BaRhPdSn2 in I-4m2 / r²SCAN / Re ε_r at 633 nm wavelength: -0.56 / imaginary relative permittivity (2nk) at 633 nm: 8.0